Calculated properties

| formula | space group | functional | net moment [μB/atom] |
|---|---|---|---|
| orthorhombic CsBi | P212121, orthorhombic | r2SCAN+rVV10 | 0.0 |
| NiPd | P4/mmm | r²SCAN | 0.5 |
| orthorhombic BaZrSnO5 | Amm2, orthorhombic | r²SCAN | 0.0 |
| Cu2Mo2O5 | C2/m | r²SCAN | 0.0 |
| YCr | Pbcm | r²SCAN | 0.3 |
| orthorhombic FeCo2Ga4 | Cmmm, orthorhombic | r²SCAN | 0.1 |
| orthorhombic CdBe2O3 | Pca21, orthorhombic | r²SCAN | 0.0 |
| tetragonal LaNiB | I41/acd, tetragonal | r²SCAN | 0.0 |